{"compound": "InGa3Al2N3AsP2", "space_group": "P1", "method": "r2SCAN", "mean distance from In to its nearest neighbour [Å]": 2.174}
{"compound": "Al2In2BN2As3", "space_group": "Pm", "method": "PBEsol", "mean distance from In to its nearest neighbour [Å]": 2.302, "mean distance from Al to its nearest neighbour [Å]": 2.046}
{"compound": "InGa3Al4N2P6", "space_group": "Cm", "method": "r2SCAN", "mean distance from In to its nearest neighbour [Å]": 2.164, "mean distance from Ga to its nearest neighbour [Å]": 2.125}
{"compound": "SrPdIn3Ga", "space_group": "Cm", "method": "r2SCAN", "mean distance from In to its nearest neighbour [Å]": 2.830, "mean distance from Ga to its nearest neighbour [Å]": 2.566}